First-principles data

Q: What does LDA on r²SCAN+rVV10 geometries give for a vacancy of O at the head-to-tail 90° domain wall on (011) in polar orthorhombic (Pca21) HfO2 (a twin that exchanges b and c, by the operation (a,c,b), charge 0, defect at (0.25, 0.75, 0.25) of the non-polar parent's cell, O site 3-fold in one domain and 4-fold in the other, one defect per 74 Å² of wall) (remark: not checked against measurements)?
A: The absolute value of the defect energy difference between the two domains is 0.243 eV.